Calculated properties

ZnPt6V (space group P4/mmm, No. 123) / DFT (r2SCAN) / N(EF): 0.79 per eV per atom
AgPt2Ba6 (space group R3, No. 146) / DFT (r2SCAN) / N(EF): 0.84 per eV per atom
Al3Zn5 (space group Cmmm, No. 65) / DFT (r2SCAN) / N(EF): 0.27 per eV per atom
V2NbSrO8 (space group P-3m1, No. 164) / r2SCAN+U / N(EF): 0.15 per eV per atom
Re2P (space group Pnma) / DFT (r2SCAN) / N(EF): 0.42 per eV per atom
Y6Sb5S (space group C2/m) / r2SCAN+rVV10 / N(EF): 0.19 per eV per atom
Al4Fe3 (space group C2/m, No. 12) / DFT (r2SCAN) / N(EF): 0.28 per eV per atom
Zn2MgGd (space group Fm-3m, No. 225) / DFT (r2SCAN) / N(EF): 0.33 per eV per atom
Zn2Pd4TiHf (space group P4/mmm, No. 123) / DFT (r2SCAN) / N(EF): 0.59 per eV per atom
ZnY8Se4S3 (space group R-3m, No. 166) / DFT (r2SCAN) / N(EF): 0.49 per eV per atom
Au4Ba3Ge4 (space group Immm, No. 71) / DFT (r2SCAN) / N(EF): 0.50 per eV per atom
Pt2Pd2Rh (space group R-3m, No. 166) / DFT (r2SCAN) / N(EF): 1.42 per eV per atom